Computed values

crystal, space group, theory, result
Y3Zn9Ga2, #71, DFT-r2SCAN, "electrons per atom (filled shells, Y 4d) 2.7; band centre from the Fermi level (filled shells, Y 4d) -2.07 eV; electrons per atom (filled shells, Zn 3d) 9.9; band centre from the Fermi level (filled shells, Zn 3d) -7.46 eV; electrons per atom (filled shells, Ga 4s) 1.4; band centre from the Fermi level (filled shells, Ga 4s) -6.68 eV"
WIr3Ga2, #123, DFT-r2SCAN, nearest neighbours (Ir–Ga) 2.61 Å; nearest neighbours (W–Ir) 2.74 Å
Pd8SbP2, C2/m, DFT-r2SCAN, permittivity at 633 nm (ε1) -6.2; permittivity at 633 nm (ε2) 17
La3Al4Si4, #71, DFT-r2SCAN, "electrons per atom (filled shells, La 5d) 2.3; band centre from the Fermi level (filled shells, La 5d) -2.41 eV; electrons per atom (filled shells, La 4f) 0.2; band centre from the Fermi level (filled shells, La 4f) -1.61 eV; electrons per atom (filled shells, Al 3p) 2.0; band centre from the Fermi level (filled shells, Al 3p) -4.04 eV"